First-principles data

KInSe2 (P-3m1)
functional: rev-vdW-DF2
elastic Debye temperature: 230.9 K

KAlSe2 (C2)
functional: PET-MAD-S 1.6 (machine-learned potential)
elastic Debye temperature: 148.9 K

MgCd₅Se₂Te₄ (P3m1)
functional: GGA-PBEsol
elastic Debye temperature: 165.3 K

WMoSi₂ (P6̄m2)
functional: GGA-PBEsol
elastic Debye temperature: 465.4 K

ZrAgAl₂ (P4/mmm)
functional: GGA-PBEsol
elastic Debye temperature: 417.5 K

Au₂In (I4/mmm)
functional: GGA-PBEsol
elastic Debye temperature: 142.9 K

Ga₂InAsSb₂ (Imm2)
functional: N12
elastic Debye temperature: 251.2 K

GaAl5Sb5As (Cm)
functional: PET-OMAD-S (machine-learned potential)
elastic Debye temperature: 281.5 K

RuRh2Al4 (Cmmm)
functional: GGA-PBEsol
elastic Debye temperature: 477.4 K

Cs₄RbAgO₂Te (P4/mmm)
functional: MACE-MPA-0 (machine-learned potential)
elastic Debye temperature: 135.7 K

CsMg₄SbBi₂ (P4/mmm)
functional: DFT-LDA
elastic Debye temperature: 185.9 K

Zn₂InAl₃O₈ (R3̄m)
functional: GGA-PBEsol
elastic Debye temperature: 634.5 K

LuMgNO (P4/mmm)
functional: GGA-PBEsol
elastic Debye temperature: 578.8 K

Ca₂IrH₅ (I4mm)
functional: GGA-PBEsol
elastic Debye temperature: 405.6 K

Zn₄SSe₂Te (P3m1)
functional: GGA-PBEsol
elastic Debye temperature: 268.6 K

Y2AsSe (Pmmn)
functional: GGA-PBEsol
elastic Debye temperature: 343.8 K